Simulation summary

r²SCAN run on CdCu2SiS2Se2 (Fmm2, no. 42) (remark: without LO-TO splitting) finished: highest zone-center phonon frequency = 464 cm⁻¹
PET-OMat-S (machine-learned potential) run on Ga2Ti4S (C2/m, no. 12) (remark: without LO-TO splitting) finished: highest zone-center phonon frequency = 435 cm⁻¹